Calculated properties

[r²SCAN+rVV10] Na4ErY3Se8 in R-3m: electron band mass = 0.56 m_e
[r²SCAN+U] UNaFr2Cl6 in Fm-3m, cubic: electron band mass = 0.65 m_e
[DFT-r2SCAN] K6H5Cl in C2/m, monoclinic: electron band mass = 1.00 m_e
[DFT-HSE06] VCoRuSi in F-43m: electron band mass = 0.52 m_e
[r²SCAN+rVV10] C22H36MnN6O12 in P-1, triclinic: electron band mass = 5.40 m_e
[r²SCAN+U] CrGaRb2F6 in Fm-3m, cubic: electron band mass = 11.00 m_e
[r²SCAN+rVV10] CH8GaN in C2/c, monoclinic: electron band mass = 0.95 m_e
[r²SCAN+U] Mn2TlRb2F7 in I4/mmm, tetragonal: electron band mass = 0.75 m_e